DFT results

transition-state theory on r2SCAN+rVV10 predicts that (dimethylamino)trimethylsilane adsorbed on a-SiO2 with a Si-CH3 coverage of 4.1 nm⁻² (at a gas pressure of 10 Pa, in a 1.45 nm² simulation cell) (remark: not checked against measurements; one patch of a glass that a learned potential made; the slab may have a lower form) has a base-10 logarithm of the equilibrium fractional coverage of the intact adsorbate at 250 °C, without reactions of -8.1.